Computed values

Calculations on the aqueous cleavage of the Si-O bond of Si(OH)3-OSiH3 (a cluster model of SiO2) by HF2⁻ (6 further explicit waters, etchant at 1 mol/L, associative path) with ωB97M-V/SMD//B3LYP-D4 (remark: this method missed its lab check) yield a gas-phase electronic term ΔE‡_gas of the Gibbs energy of activation at 25 °C of -37.2 kJ/mol, a solvation contribution to the Gibbs free energy of activation (implicit solvent, 25 °C) of 25.7 kJ/mol, a ΔZPE term of the free-energy barrier ΔG‡ at 25 °C of 10.9 kJ/mol, a ΔH‡_thermal (25 °C, excl. ZPE) of -2.8 kJ/mol and an entropic contribution (−TΔS‡) to the Gibbs free energy of activation at 25 °C of 59.5 kJ/mol.
Calculations on OH⁻-mediated Ge–Si bond scission in the SiGe model cluster Ge(SiH3)(OH)F-SiH3 in water (3 added explicit waters, c(etchant) = 1 mol/L, along the associative path) with ωB97M-V/SMD//B3LYP-D4 (remark: this method missed its lab check; ωB97M-V's barriers for Ge and SiGe are far above those from measured etch rates) yield a gas-phase electronic term ΔE‡_gas of the Gibbs energy of activation at 25 °C of 89.3 kJ/mol, a solvation contribution to the Gibbs free energy of activation (implicit solvent, 25 °C) of 19.7 kJ/mol, a ΔZPE term of the free-energy barrier ΔG‡ at 25 °C of -18.4 kJ/mol, a ΔH‡_thermal (25 °C, excl. ZPE) of -0.1 kJ/mol and an entropic contribution (−TΔS‡) to the Gibbs free energy of activation at 25 °C of -1.8 kJ/mol.
Calculations on the Si–Si cleavage step in silicon wet etching by aqueous HF2⁻ with NH4⁺ (cluster model Si(SiH3)2F-SiH3) (reactants plus 3 explicit H2O, preformed etchant complex conc. 1 M, associative mechanism) with ωB97M-V/SMD//B3LYP-D4 (remark: this method missed its lab check) yield a gas-phase electronic term ΔE‡_gas of the Gibbs energy of activation at 25 °C of 42.8 kJ/mol, a solvation contribution to the Gibbs free energy of activation (implicit solvent, 25 °C) of -8.4 kJ/mol, a ΔZPE term of the free-energy barrier ΔG‡ at 25 °C of -3.1 kJ/mol, a ΔH‡_thermal (25 °C, excl. ZPE) of -0.4 kJ/mol and an entropic contribution (−TΔS‡) to the Gibbs free energy of activation at 25 °C of 55.4 kJ/mol.
With ωB97M-V/SMD//B3LYP-D4, we obtain for the aqueous reaction between the HF2⁻ anion and SiF3-C(SiH3)3 (a cluster analogue of SiC or SiCO) that breaks the Si–C linkage (3 added explicit waters, c(etchant) = 1 mol/L, along the associative path) (remark: this method missed its lab check; rough, as its top isn't a saddle) a gas-phase electronic term ΔE‡_gas of the Gibbs energy of activation at 25 °C of 184.0 kJ/mol, a solvation contribution to the Gibbs free energy of activation (implicit solvent, 25 °C) of -94.5 kJ/mol, a ΔZPE term of the free-energy barrier ΔG‡ at 25 °C of -5.7 kJ/mol, a ΔH‡_thermal (25 °C, excl. ZPE) of -0.1 kJ/mol and an entropic contribution (−TΔS‡) to the Gibbs free energy of activation at 25 °C of -1.9 kJ/mol.
Calculations on the aqueous cleavage of the Si-N bond of Si(OPO(OH)2)(OH)2-NHSiH3 (a cluster model of nitride in phosphoric acid) by H2F3⁻ (3 added explicit waters, c(etchant) = 1 mol/L, along the associative path) with ωB97M-V/SMD//B3LYP-D4 (remark: this method missed its lab check; ωB97M-V's Si-N barriers are far below those from measured etch rates) yield a gas-phase electronic term ΔE‡_gas of the Gibbs energy of activation at 25 °C of 34.6 kJ/mol, a solvation contribution to the Gibbs free energy of activation (implicit solvent, 25 °C) of -18.2 kJ/mol, a ΔZPE term of the free-energy barrier ΔG‡ at 25 °C of -0.6 kJ/mol, a ΔH‡_thermal (25 °C, excl. ZPE) of 0.1 kJ/mol and an entropic contribution (−TΔS‡) to the Gibbs free energy of activation at 25 °C of 1.5 kJ/mol.
With ωB97M-V/SMD//B3LYP-D4, we obtain for the aqueous oxidation of the Si-B bond of SiH2(OH)-BH3⁻ (a cluster model of boron-doped silicon) by H2O2 with NH3 (3 extra waters included explicitly, relative to the preassociated etchant at 1 M, single-step oxidation path) (remark: this method missed its lab check) a gas-phase electronic term ΔE‡_gas of the Gibbs energy of activation at 25 °C of 41.4 kJ/mol, a solvation contribution to the Gibbs free energy of activation (implicit solvent, 25 °C) of 9.8 kJ/mol, a ΔZPE term of the free-energy barrier ΔG‡ at 25 °C of 8.4 kJ/mol, a ΔH‡_thermal (25 °C, excl. ZPE) of -1.9 kJ/mol and an entropic contribution (−TΔS‡) to the Gibbs free energy of activation at 25 °C of 53.6 kJ/mol.
With ωB97M-V/SMD//B3LYP-D4, we obtain for HF-induced splitting of InCl2(H2O)-OIn(OH)2(H2O) (In2O3 model cluster) at its In–O bond under aqueous conditions (plus 3 explicit H2O, etchant conc. 1 M, route beginning with attachment of the incoming group to the metal) (remark: this method missed its lab check; the metal has fewer neighbors than in many solids, so may react far more easily than its film; the metal may hold too few waters; ωB97M-V's barriers on metals are below measured ones; forms with a further bridge, which can be much lower, were left out) a gas-phase electronic term ΔE‡_gas of the Gibbs energy of activation at 25 °C of 45.5 kJ/mol, a solvation contribution to the Gibbs free energy of activation (implicit solvent, 25 °C) of -8.2 kJ/mol, a ΔZPE term of the free-energy barrier ΔG‡ at 25 °C of -2.7 kJ/mol, a ΔH‡_thermal (25 °C, excl. ZPE) of -2.9 kJ/mol and an entropic contribution (−TΔS‡) to the Gibbs free energy of activation at 25 °C of 5.0 kJ/mol.
With ωB97M-V/SMD//B3LYP-D4, we obtain for the aqueous cleavage of the Si-C bond of Si(OH)2-CH2 in the ring Si(OH)2CH2(SiH2CH2) (a cluster model of SiC or SiCO) by F⁻ (3 added explicit waters, c(etchant) = 1 mol/L, along the associative path) (remark: this method missed its lab check) a gas-phase electronic term ΔE‡_gas of the Gibbs energy of activation at 25 °C of -99.2 kJ/mol, a solvation contribution to the Gibbs free energy of activation (implicit solvent, 25 °C) of 89.9 kJ/mol, a ΔZPE term of the free-energy barrier ΔG‡ at 25 °C of 14.6 kJ/mol, a ΔH‡_thermal (25 °C, excl. ZPE) of -5.2 kJ/mol and an entropic contribution (−TΔS‡) to the Gibbs free energy of activation at 25 °C of 67.8 kJ/mol.
Calculations on the aqueous cleavage of the Si-N bond of Si(SiH3)3-NHSiH3 (a cluster model of silicon-rich nitride) by HF with H3O⁺ (reactants plus 3 explicit H2O, preformed etchant complex conc. 1 M, associative mechanism) with ωB97M-V/SMD//B3LYP-D4 (remark: this method missed its lab check; ωB97M-V's Si-N barriers are far below those from measured etch rates) yield a gas-phase electronic term ΔE‡_gas of the Gibbs energy of activation at 25 °C of -101.9 kJ/mol, a solvation contribution to the Gibbs free energy of activation (implicit solvent, 25 °C) of 50.2 kJ/mol, a ΔZPE term of the free-energy barrier ΔG‡ at 25 °C of 11.3 kJ/mol, a ΔH‡_thermal (25 °C, excl. ZPE) of 2.3 kJ/mol and an entropic contribution (−TΔS‡) to the Gibbs free energy of activation at 25 °C of 50.9 kJ/mol.
Calculations on the aqueous cleavage of the Al-O bond of [Al(OH)3-OSi(OH)3]⁻ (a cluster model of a silicate of Al) by water (hydrolysis in pure water, 3 additional explicit water molecules) with ωB97M-V/SMD//B3LYP-D4 (remark: this method missed its lab check; the metal has fewer neighbors than in many solids, so may react far more easily than its film; the metal may hold too few waters; ωB97M-V's barriers on metals are below measured ones; forms with a further bridge, which can be much lower, were left out) yield a gas-phase electronic term ΔE‡_gas of the Gibbs energy of activation at 25 °C of 41.5 kJ/mol, a ΔZPE term of the free-energy barrier ΔG‡ at 25 °C of -5.3 kJ/mol, a ΔH‡_thermal (25 °C, excl. ZPE) of -1.2 kJ/mol and an entropic contribution (−TΔS‡) to the Gibbs free energy of activation at 25 °C of 3.0 kJ/mol.
Calculations on the aqueous reaction of H2SO4 with Ti(OH)3-NHTi(OH)3 (a model cluster for the oxidised surface of titanium nitride) that breaks the Ti–N bond (via initial addition of the incoming ligand to the metal, 1 M etchant as a preformed complex, 3 added explicit waters) with ωB97M-V/SMD//B3LYP-D4 (remark: this method missed its lab check; the metal has fewer neighbors than in many solids, so may react far more easily than its film; the metal may hold too few waters; ωB97M-V's barriers on metals are below measured ones; forms with a further bridge, which can be much lower, were left out) yield a gas-phase electronic term ΔE‡_gas of the Gibbs energy of activation at 25 °C of 124.9 kJ/mol, a solvation contribution to the Gibbs free energy of activation (implicit solvent, 25 °C) of -78.2 kJ/mol, a ΔZPE term of the free-energy barrier ΔG‡ at 25 °C of -13.8 kJ/mol, a ΔH‡_thermal (25 °C, excl. ZPE) of 2.8 kJ/mol and an entropic contribution (−TΔS‡) to the Gibbs free energy of activation at 25 °C of -6.3 kJ/mol.
Calculations on the aqueous oxidation of the Si-Si bond of SiH(OH)-SiH2 in the ring SiH(OH)(SiH2)3 (a cluster model of amorphous silicon) by HO2⁻ (stepwise oxidation mechanism, 3 additional explicit waters, etchant concentration 1 mol/L) with ωB97M-V/SMD//B3LYP-D4 (remark: this method missed its lab check) yield a gas-phase electronic term ΔE‡_gas of the Gibbs energy of activation at 25 °C of 35.7 kJ/mol, a solvation contribution to the Gibbs free energy of activation (implicit solvent, 25 °C) of 3.8 kJ/mol, a ΔZPE term of the free-energy barrier ΔG‡ at 25 °C of -0.7 kJ/mol, a ΔH‡_thermal (25 °C, excl. ZPE) of -1.5 kJ/mol and an entropic contribution (−TΔS‡) to the Gibbs free energy of activation at 25 °C of 4.4 kJ/mol.